Simulation summary

formula  symmetry  system  functional  result
AlGa2NAs2  I-4m2  (001) plane strained biaxially by -1%  PET-OMAD-S+D3(BJ) (machine-learned potential)  E(ε) − E(0) 1.273 meV atom⁻¹; average in-plane stress (σ_xx + σ_yy)/2 (tensile > 0) -1.208 GPa
β1-Cu3Al  Fm-3m  +1.6% biaxial strain in the (001) plane  EAM (force field)  E(ε) − E(0) 6.090 meV atom⁻¹; average in-plane stress (σ_xx + σ_yy)/2 (tensile > 0) 5.369 GPa
TiSiC2  P-4m2  (110) plane strained biaxially by -2%  LDA  E(ε) − E(0) 7.076 meV atom⁻¹; average in-plane stress (σ_xx + σ_yy)/2 (tensile > 0) -5.025 GPa
δ-titanium(II) hydride  -  (001) plane strained biaxially by +2%  PET-MAD-S 1.6 (machine-learned potential)  E(ε) − E(0) 1.439 meV atom⁻¹; average in-plane stress (σ_xx + σ_yy)/2 (tensile > 0) 1.645 GPa
frankdicksonite (barium difluoride)  -  under uniaxial strain of +1.5% in the [110] direction  PBEsol  E(ε) − E(0) 0.915 meV atom⁻¹; stress along the uniaxial loading direction (positive for tension) 1.025 GPa
rock salt magnesium monoxide  -  (111) plane strained biaxially by +2%  PBE  E(ε) − E(0) 8.591 meV atom⁻¹; average in-plane stress (σ_xx + σ_yy)/2 (tensile > 0) 6.867 GPa
β-cristobalite silicon(IV) oxide  I-42d  (110) plane strained biaxially by -3%  PET-OMAD-S (machine-learned potential)  E(ε) − E(0) 6.783 meV atom⁻¹; average in-plane stress (σ_xx + σ_yy)/2 (tensile > 0) -2.454 GPa
B3 beryllium selenide  -  under uniaxial strain of -1.2% in the [110] direction  GFN1-xTB (tight binding)  E(ε) − E(0) 1.334 meV atom⁻¹; stress along the uniaxial loading direction (positive for tension) -2.126 GPa
AlScYN3  P3m1  (0001) in-plane biaxial strain of -3%, no out-of-plane cell relaxation  r2SCAN  E(ε) − E(0) 36.04 meV atom⁻¹; average in-plane stress (σ_xx + σ_yy)/2 (tensile > 0) -17.44 GPa
BN (boron nitride)  Fmm2  (010) plane strained biaxially by -1.5%  GFN1-xTB (tight binding)  E(ε) − E(0) 14.62 meV atom⁻¹; average in-plane stress (σ_xx + σ_yy)/2 (tensile > 0) -17.42 GPa
tetragonal yttrium dicarbide  I4/mmm  +0.75% [001]/[100] shear strain  MACE-MPA-0 (machine-learned potential)  E(ε) − E(0) 0.018 meV atom⁻¹; shear stress component 0.057 GPa
BeSO4 (anhydrous beryllium sulfate)  I-4  (001) plane strained biaxially by +1.2%  PET-MAD-S 1.6 (machine-learned potential)  E(ε) − E(0) 0.512 meV atom⁻¹; average in-plane stress (σ_xx + σ_yy)/2 (tensile > 0) 0.578 GPa
rock salt titanium(IV) carbide  -  under uniaxial strain of -0.5% in the [111] direction  PET-MAD-S 1.6 (machine-learned potential)  E(ε) − E(0) 0.345 meV atom⁻¹; stress along the uniaxial loading direction (positive for tension) -2.099 GPa
Mg3NF3  Pm-3m  (111) plane strained biaxially by +1.2%  PBE  E(ε) − E(0) 2.438 meV atom⁻¹; average in-plane stress (σ_xx + σ_yy)/2 (tensile > 0) 2.821 GPa
NiAs-type scandium monotelluride  -  uniaxial [0001] strain of +2.4%, laterally clamped  MACE-MPA-0 (machine-learned potential)  E(ε) − E(0) 4.027 meV atom⁻¹; stress along the uniaxial loading direction (positive for tension) 1.938 GPa
O3-RhNaO2  -  (11-20) plane strained biaxially by +3%  PET-OMat-S (machine-learned potential)  E(ε) − E(0) 13.34 meV atom⁻¹; average in-plane stress (σ_xx + σ_yy)/2 (tensile > 0) 6.146 GPa
rock salt columbium carbide  Fm-3m  under uniaxial strain of -0.75% in the [001] direction  SevenNet-0 (machine-learned potential)  E(ε) − E(0) 1.064 meV atom⁻¹; stress along the uniaxial loading direction (positive for tension) -4.059 GPa
graphite (carbon)  P63/mmc  (0001) plane strained biaxially by -1.2%  optB88-vdW  E(ε) − E(0) 10.20 meV atom⁻¹; average in-plane stress (σ_xx + σ_yy)/2 (tensile > 0) -15.70 GPa
zinc blende aluminum monophosphide  -  +0.75% [001]/[110] shear strain  GFN1-xTB (tight binding)  E(ε) − E(0) 0.183 meV atom⁻¹; shear stress component 0.362 GPa
zinc blende ZnSe  -  (111) in-plane biaxial strain of +2%, no out-of-plane cell relaxation  PET-OMat-S+D3(BJ) (machine-learned potential)  E(ε) − E(0) 8.239 meV atom⁻¹; average in-plane stress (σ_xx + σ_yy)/2 (tensile > 0) 2.756 GPa
antifluorite dimagnesium silicide  -  uniaxial [111] strain of +2.4%, laterally clamped  PET-OMat-S (machine-learned potential)  E(ε) − E(0) 4.387 meV atom⁻¹; stress along the uniaxial loading direction (positive for tension) 2.521 GPa
K2Te  Fm-3m  +1% biaxial strain in the (001) plane  r2SCAN  E(ε) − E(0) 0.671 meV atom⁻¹; average in-plane stress (σ_xx + σ_yy)/2 (tensile > 0) 0.255 GPa
ordered ZnS0.5Te0.5  P3m1  (0001) in-plane biaxial strain of +3%, no out-of-plane cell relaxation  PBE  E(ε) − E(0) 14.58 meV atom⁻¹; average in-plane stress (σ_xx + σ_yy)/2 (tensile > 0) 3.245 GPa
B2 CuPd  Pm-3m  under uniaxial strain of -1% in the [110] direction  MEAM (force field)  E(ε) − E(0) 0.223 meV atom⁻¹; stress along the uniaxial loading direction (positive for tension) -0.527 GPa
GeSi3  P-4m2  +3% shear strain between [110] and [001]  LAK  E(ε) − E(0) 4.953 meV atom⁻¹; shear stress component 2.495 GPa
ordered Sn0.5Ge0.5O2  I-4m2  (100) plane strained biaxially by -4.5%  PBEsol  E(ε) − E(0) 55.68 meV atom⁻¹; average in-plane stress (σ_xx + σ_yy)/2 (tensile > 0) -17.31 GPa
griceite (lithium fluoride)  -  (111) plane strained biaxially by -1%  WC  E(ε) − E(0) 0.751 meV atom⁻¹; average in-plane stress (σ_xx + σ_yy)/2 (tensile > 0) -1.766 GPa
zinc-blende CdS  F-43m  +2% biaxial strain in the (111) plane  Stillinger-Weber (force field)  E(ε) − E(0) 8.295 meV atom⁻¹; average in-plane stress (σ_xx + σ_yy)/2 (tensile > 0) 2.601 GPa
antifluorite dirubidium selenide  -  (001) in-plane biaxial strain of -2.25%, no out-of-plane cell relaxation  r2SCAN  E(ε) − E(0) 5.306 meV atom⁻¹; average in-plane stress (σ_xx + σ_yy)/2 (tensile > 0) -0.883 GPa
Be2MgN2  P-3m1  under uniaxial strain of -0.5% in the [0001] direction  PBEsol  E(ε) − E(0) 0.295 meV atom⁻¹; stress along the uniaxial loading direction (positive for tension) -1.989 GPa
antifluorite dilithium oxide  -  (111) plane strained biaxially by -1.2%  PET-OMat-S (machine-learned potential)  E(ε) − E(0) 1.380 meV atom⁻¹; average in-plane stress (σ_xx + σ_yy)/2 (tensile > 0) -2.277 GPa
SiGe  Pmma  -1.5% biaxial strain in the (001) plane  PET-OMat-S (machine-learned potential)  E(ε) − E(0) 4.251 meV atom⁻¹; average in-plane stress (σ_xx + σ_yy)/2 (tensile > 0) -2.095 GPa